ordered Ta0.5Nb0.5 (Cmmm, no. 65), (010) slab, 13.9 Å thick film
functional: WC
density of states within about 0.2 eV of the Fermi energy: 1.354 states/eV per atom

CuO (P42/mmc), (101) surface, 10.2 Å film
functional: GGA-PBE
density of states within about 0.2 eV of the Fermi energy: 0.618 states/eV per atom

ordered PdSi0.5Ge0.5 (Pmc2_1, no. 26), (010) slab, 12.3 Å thick film
functional: GGA-PBEsol
density of states within about 0.2 eV of the Fermi energy: 0.418 states/eV per atom

CuLiPb (P6_3/mmc, no. 194), (11-20) slab, 4.7 Å thick film
functional: r²SCAN
density of states within about 0.2 eV of the Fermi energy: 0.516 states/eV per atom

Al2Cu (C2/m, no. 12), (001) slab, 9.0 Å thick film
functional: GGA-PBE
density of states within about 0.2 eV of the Fermi energy: 0.352 states/eV per atom

C2SiW (P6_3mc, no. 186)
functional: GGA-PBE
density of states within about 0.2 eV of the Fermi energy: 0.464 states/eV per atom
G_VRH: 98.53 GPa
Hill Young's modulus E_H: 257.2 GPa
elastic stiffness constant C11: 388.6 GPa
elastic stiffness constant C12: 132.0 GPa
elastic stiffness constant C13: 121.1 GPa

B2FeNi (Amm2, no. 38), (010) slab, 8.7 Å thick film
functional: GGA-PBE
density of states within about 0.2 eV of the Fermi energy: 0.520 states/eV per atom
degree of spin polarisation around E_F: -17.09 %
largest on-site spin moment: 2.054 Bohr magnetons

CuNi (P-6m2, no. 187), (11-20) slab, 6.2 Å thick film
functional: GGA-PBEsol
density of states within about 0.2 eV of the Fermi energy: 1.235 states/eV per atom

CNNb2 (R-3m, no. 166), (11-20) slab, 4.7 Å thick film
functional: GGA-PBEsol
density of states within about 0.2 eV of the Fermi energy: 0.581 states/eV per atom

D1a MoNi4, (110) slab, 4.1 Å thick film
functional: DFT-LDA
density of states within about 0.2 eV of the Fermi energy: 1.303 states/eV per atom

Cu2Al3 (P-3m1), (0001) surface, 20.2 Å film
functional: GGA-PBE
density of states within about 0.2 eV of the Fermi energy: 0.314 states/eV per atom

InAlCTe (R3m)
functional: GGA-PBEsol
density of states within about 0.2 eV of the Fermi energy: 0.269 states/eV per atom
average Fermi velocity: 7.440 10⁵ m/s

GeHf2 (I4/mcm, no. 140), (101) slab, 10.3 Å thick film
functional: GGA-PBEsol
density of states within about 0.2 eV of the Fermi energy: 0.630 states/eV per atom

BaMn2P2 (I4/mmm, no. 139), (101) slab, 3.6 Å thick film
functional: vdW-DF-C09
density of states within about 0.2 eV of the Fermi energy: 0.898 states/eV per atom
degree of spin polarisation around E_F: -58.31 %
largest on-site spin moment: 2.820 Bohr magnetons

As2CoFe (Pmn2_1, no. 31), (100) slab, 6.8 Å thick film
functional: GGA-PBEsol
remark: doubtful
density of states within about 0.2 eV of the Fermi energy: 1.192 states/eV per atom

Ti2GeSi3 (C2), (100) surface, 6.4 Å film
functional: vdW-DF-C09
density of states within about 0.2 eV of the Fermi energy: 0.643 states/eV per atom

GaTi2 (P6_3/mmc, no. 194), (10-10) slab, 15.5 Å thick film
functional: r²SCAN
density of states within about 0.2 eV of the Fermi energy: 1.271 states/eV per atom

In3Ni2 (P-3m1, no. 164), (10-10) slab, 7.5 Å thick film
functional: GGA-PBE
density of states within about 0.2 eV of the Fermi energy: 0.492 states/eV per atom

MnNaP (P4/nmm, no. 129), (100) slab, 3.8 Å thick film
functional: DFT-LDA
density of states within about 0.2 eV of the Fermi energy: 0.636 states/eV per atom
degree of spin polarisation around E_F: -73.21 %
largest on-site spin moment: 2.650 Bohr magnetons

CoPd (P-6m2, no. 187), (11-20) slab, 9.3 Å thick film
functional: GGA-PBEsol
density of states within about 0.2 eV of the Fermi energy: 1.281 states/eV per atom
degree of spin polarisation around E_F: -74.60 %
largest on-site spin moment: 1.998 Bohr magnetons

C6Hf5Nb (C2/m, no. 12), (010) slab, 14.7 Å thick film
functional: PW91
density of states within about 0.2 eV of the Fermi energy: 0.292 states/eV per atom

TiAg (P4/nmm), (100) surface, 5.7 Å film
functional: GGA-PBE
density of states within about 0.2 eV of the Fermi energy: 1.076 states/eV per atom

Ti2WSi6 (C222)
functional: r²SCAN
density of states within about 0.2 eV of the Fermi energy: 0.261 states/eV per atom

SrCo2As2 (I4/mmm), (101) surface, 3.8 Å film
functional: vdW-DF-cx
density of states within about 0.2 eV of the Fermi energy: 0.950 states/eV per atom
degree of spin polarisation around E_F: -62.87 %
largest on-site spin moment: 0.857 Bohr magnetons

C2TaTi (R-3m, no. 166)
functional: GGA-PBE
density of states within about 0.2 eV of the Fermi energy: 0.290 states/eV per atom
average Fermi velocity: 6.919 10⁵ m/s

NbS2 (R-3m, no. 166), nanosheet, 1-layer
functional: GGA-PBEsol
density of states within about 0.2 eV of the Fermi energy: 0.596 states/eV per atom

Se8TaZr3 (P2/m, no. 10), nanosheet, number of layers: 2
functional: optB86b-vdW
density of states within about 0.2 eV of the Fermi energy: 0.312 states/eV per atom

GaInPSb (P3m1, no. 156)
functional: GGA-PBE
density of states within about 0.2 eV of the Fermi energy: 0.168 states/eV per atom
average Fermi velocity: 3.424 10⁵ m/s

Mn3Ir (P63/mmc), (10-10) surface, 4.4 Å film
functional: GGA-PBEsol
remark: doubtful
density of states within about 0.2 eV of the Fermi energy: 1.432 states/eV per atom

MnS2Zn, (110)-oriented slab, approximately 7 Å thick, {100} in cubic notation, with tin replacing the outermost manganese
functional: r²SCAN
density of states within about 0.2 eV of the Fermi energy: 0.104 states/eV per atom
largest on-site spin moment: 4.083 Bohr magnetons

TiNbO4 (Cmmm)
functional: WC
density of states within about 0.2 eV of the Fermi energy: 0.585 states/eV per atom

W, (001)-oriented slab, ~14 Å thick
functional: GGA-PBE
density of states within about 0.2 eV of the Fermi energy: 0.714 states/eV per atom